First-principles data

With PBEsol, we obtain for a (110) film of Nb (about 12 Å thick, with Mn for the outermost Nb) a net moment of 1.39 μB/atom. With WC, we obtain for the (110) surface of Fe2PtNi (space group Pmmm) (8.6 Å film) a density of states within about 0.2 eV of the Fermi level of 0.859 states/eV per atom, a spin polarisation near the Fermi level of -65.73 % and a largest spin moment on one atom of 3.000 μB. With PBE+D3(BJ), we obtain for scandium replacing tantalum (Sc_Ta) in trigonal TaWS₂Se₂ (space group P3m1) (1 out of 4) a lattice constant a of 3.313 Å, a lattice constant c of 12.39 Å, a mean distance from the doped site to its 6 nearest neighbours of 2.576 Å and a change in volume per atom of 1.423 %. With r2SCAN, we obtain for cubic ordered Sn₀.₃₇₅Si₀.₆₂₅ (space group P-43m) a volume of 25.3 Å³/atom.